MgCdTe<sub>2</sub> (space group #122) by HSE06 => theoretical bandgap energy 2.45 eV
Sr<sub>2</sub>RuGa<sub>6</sub> (space group #164) by r2SCAN => theoretical bandgap energy 0.00 eV
Cs<sub>6</sub>Fe<sub>2</sub>O<sub>5</sub> (space group #12) by HSE06 => theoretical bandgap energy 2.84 eV
MoBr<sub>2</sub>Cl<sub>3</sub> (space group #2) by HSE06 => theoretical bandgap energy 1.06 eV
double perovskite Ba<sub>2</sub>MnMoO<sub>6</sub> by GW (G₀W₀@r2SCAN) => theoretical bandgap energy 2.04 eV
DyKSe₄Si (space group #4) by HSE06 (remark: 4f levels left out) => theoretical bandgap energy 3.10 eV
Cr(NH<sub>3</sub>)<sub>2</sub>HP<sub>2</sub>O<sub>7</sub>·3H<sub>2</sub>O (space group #2) by HSE06 => theoretical bandgap energy 5.85 eV
CsCuPuCl<sub>6</sub> (space group #5) by HSE06 => theoretical bandgap energy 1.20 eV
PtSi<sub>64</sub> (space group #215) by HSE06 => theoretical bandgap energy 0.72 eV
La<sub>6</sub>Ge<sub>2</sub>VS<sub>14</sub> (space group #143) by HSE06 => theoretical bandgap energy 2.22 eV
Pd<sub>2</sub>TeSe<sub>2</sub> (space group #11) by HSE06 => theoretical bandgap energy 0.00 eV
Gd<sub>4</sub>SiCl<sub>6</sub> (space group #55) by HSE06 => theoretical bandgap energy 0.00 eV
Pt<sub>9</sub>Ga<sub>3</sub>B<sub>4</sub> (space group #190) by r2SCAN => theoretical bandgap energy 0.00 eV
DyMn<sub>2</sub>O<sub>5</sub> (space group #55) by r2SCAN+U (remark: 4f levels left out) => theoretical bandgap energy 1.76 eV [experiment: optical gap = 1.57 eV (polycrystal, Kubelka-Munk plot with exponent 2, called indirect, UV-visible diffuse reflectance)]
CsH<sub>2</sub>PO<sub>3</sub> (space group #14) by HSE06 => theoretical bandgap energy 7.90 eV
NaZnPSe<sub>4</sub> (space group #82) by HSE06 => theoretical bandgap energy 2.94 eV